Computed values

A Zn atom (bonded to 3 O; to 4 O without the defect; 1.76 Å from the defect) at an O vacancy (charge 0; the missing O was bonded to 1 In and 3 Zn; nearest metals In at 1.6 Å, Zn at 1.8 Å, Zn at 2.3 Å, Zn at 2.4 Å and Ga at 3.6 Å) in amorphous In-Ga-Zn oxide (In:Ga:Zn = 1:1:2) was studied in HSE06 on r2SCAN geometries (remark: such values missed their lab check; a learned potential made the glass), where its quadrupole coupling C_Q of ⁶⁷Zn equals 33.2 MHz.
A Zn atom (bonded to 4 O; to 5 O without the defect; 2.10 Å from the defect) at an O vacancy (charge 0; the missing O was bonded to 2 In and 2 Zn; nearest metals In at 2.0 Å, Zn at 2.0 Å, Zn at 2.1 Å, In at 2.4 Å and Zn at 3.4 Å) in amorphous oxide of In and Zn in the atomic ratio 1:2 was studied in r²SCAN (remark: such values missed their lab check; a learned potential made the glass; it may ionize in a larger cell), where its quadrupole coupling C_Q of ⁶⁷Zn equals 28.7 MHz and its field-gradient asymmetry η equals 0.27.